Computed values

When TlHgScBr6 (space group P312) is calculated with r2SCAN+rVV10, the volume is 33 Å³/atom.
We ran r2SCAN meta-GGA on Sc2Ta4Sn3C3 (space group C2/c) and found that its Fermi-level density of states g(E_F) in the presence of SOC is 0.40 per eV per atom.
We ran r2SCAN meta-GGA on Fe2Zn (space group Cmcm) and found that its closest Fe–Fe contact distance is 2.45 angstrom and its shortest Fe–Zn distance is 2.51 angstrom.
When Sr2BiIn3O8 (space group R3m) is calculated with r2SCAN meta-GGA, the m_n* parallel to the (001) plane is 0.65 m_e and the m_e* along c is 0.82 m_e.
We ran r2SCAN meta-GGA on SrTaRh2 (space group P4/mmm) and found that its average interband contribution to Im(ε) in the 800–2500 nm range is 30.
We ran r2SCAN meta-GGA on Hf2RuPd (space group P4/mmm) and found that its shortest Hf–Ru distance is 2.80 angstrom and its shortest Hf–Pd distance is 2.87 angstrom.
We ran r2SCAN+rVV10 on C6H4Cl8N2P4 (space group P21/c) and found that its effective mass of electrons is 1.80 m_e.
When Y6Fe9Al5 (space group I4/mcm) is calculated with r2SCAN meta-GGA, the volume is 19 Å³/atom.
When BaAu10Sb (space group Pmmm) is calculated with r2SCAN meta-GGA, the unscreened Drude plasma energy is 4.06 eV, the minimum unscreened plasma energy over polarizations is 3.75 eV, the negative of the ratio of the real to the imaginary part of the permittivity at 633 nm is 0.39, the opaque-surface solar absorptance α_sol is 38 %, the daylight transmittance of a 10 nm film is 30 % and the hyperbolic bandwidth is 0.00 eV.
When Ca2CuAuN (space group P21/m) is calculated with r2SCAN meta-GGA, the average QTAIM atomic volume of Ca is 13.7 Å^3, the average QTAIM atomic volume of Cu is 18.4 Å^3, the average QTAIM atomic volume of Au is 34.4 Å^3 and the average QTAIM atomic volume of N is 17.8 Å^3.
When CsCr2ZrO8 (space group P-3m1) is calculated with r2SCAN+U, the magnetization is 0.052 T and the Fermi-level spin polarization is 100 %.
When Cs3ReH8 (space group I-42m) is calculated with r2SCAN meta-GGA, the shortest Re–H distance is 1.70 angstrom and the shortest Cs–H distance is 2.94 angstrom.
When C20H25NO5 (space group P1) is calculated with r2SCAN+rVV10, the valence-band separation E_v1 − E_v2 is 0.02 eV.
We ran r2SCAN meta-GGA on IrPdSb4 (space group P21/c) and found that its 5d-projected local density of states at the Fermi level per eV per iridium atom is 0.35, its 4d-projected local density of states at the Fermi level per eV per palladium atom is 0.068, its 5s-projected local density of states at the Fermi level per eV per antimony atom is 0.028 and its 5p-projected local density of states at the Fermi level per eV per antimony atom is 0.55.
We ran r2SCAN meta-GGA on Sc2Pt4Ga3 (space group C2/m) and found that its density of states at the Fermi level is 0.26 per eV per atom.
We ran r2SCAN meta-GGA on EuPtH6 (space group R-3m) and found that its free-carrier plasma frequency is 0.48 eV, its root-mean-square Fermi velocity is 1.82 ×10⁵ m/s, its interconnect figure of merit ρλ is 545 ×10⁻¹⁶ Ω m², its lowest plasma frequency ω_p is 0.47 eV, its largest principal plasma frequency is 0.49 eV and its resistivity–mean free path product along the best axis is 510 ×10⁻¹⁶ Ω m².
When BaAu2Zn (space group R-3m) is calculated with r2SCAN meta-GGA, the R(450 nm) is 53 %, the R(550 nm) is 59 %, the R(633 nm) is 61 % and the R(650 nm) is 61 %.
When Hg2CdF8 (space group P-1) is calculated with r2SCAN+rVV10, the E_f is -1.6 eV/atom.
We ran r2SCAN+U on MnSb2O6 (space group P-31m) and found that its hole eff. mass (ab plane) is 12 m_e and its effective hole mass along the crystallographic c axis is 29 m_e.
When CsPuBS4 (space group P-1) is calculated with r2SCAN meta-GGA, the shortest B–S distance is 1.93 angstrom, the shortest Pu–S distance is 2.65 angstrom and the shortest Cs–S distance is 3.48 angstrom.
We ran HSE06 hybrid DFT on FrLi3Te2 (space group C2/m) and found that its calculated direct gap E_g^dir is 3.15 eV, its calculated band gap in the presence of spin-orbit coupling is 2.90 eV and its calculated E_g^dir (with SOC) is 2.90 eV.
We ran r2SCAN+rVV10 on RbLi2ScCl6 (space group R-3) and found that its E_f is -2.3 eV/atom.
When CrRhPt2 (space group P4/mmm) is calculated with r2SCAN meta-GGA, the mean net atomic charge of Cr from Bader analysis is 1.14 e, the mean net atomic charge of Rh from Bader analysis is -0.09 e and the mean net atomic charge of Pt from Bader analysis is -0.52 e.
When Y4AsS2 (space group C2/m) is calculated with r2SCAN meta-GGA, the real part of the dielectric function at 633 nm is 0.73 and the optical dielectric constant (imaginary part, 633 nm) is 9.8.
When MgC2O4 (space group P21/c) is calculated with r2SCAN meta-GGA, the energy above the hull (EAH) is 95 meV per atom, the cohesive energy (E_coh) is 5.82 eV/atom and the volumetric mass density is 2.64 g/cm^3.
When Na2Cu2PaSe4 (space group C2/m) is calculated with HSE06 hybrid DFT, the calculated direct gap E_g^dir is 1.60 eV.
We ran r2SCAN meta-GGA on La2RhPtZn4 (space group Amm2) and found that its stiffness coefficient c44 is 26.0 GPa, its stiffness coefficient c55 is 32.6 GPa and its stiffness coefficient c66 is 60.1 GPa.
We ran r2SCAN+rVV10 on ZrI4 (space group C2/c) and found that its zirconium 4d occupation number per atom is 2.7, its iodine 5p occupation number per atom is 5.2 and its iodine 5p band centre (filled states only, valence band top at zero) is -1.62 eV.
We ran r2SCAN meta-GGA on Ba3Sr2Ag3 (space group Cmcm) and found that its average QTAIM atomic volume of Ba is 39.5 Å^3, its average QTAIM atomic volume of Sr is 28.0 Å^3 and its average QTAIM atomic volume of Ag is 48.7 Å^3.
When Na5TbW4O16 (space group I41/a) is calculated with r2SCAN meta-GGA (remark: 4f levels left out), the energy above the hull (EAH) is 0.0 meV per atom, the volumetric mass density is 5.69 g/cm^3 and the DFT+SOC formation energy is -2.515 eV/atom.
When SrIrF5 (space group C2/c) is calculated with r2SCAN meta-GGA, the shortest Ir–F distance is 1.99 angstrom and the shortest Sr–F distance is 2.35 angstrom.
We ran r2SCAN+U on Tl2SrPu3O12 (space group P-1) and found that its shortest Pu–O distance is 1.80 angstrom, its shortest Tl–O distance is 2.67 angstrom and its shortest Sr–O distance is 2.76 angstrom.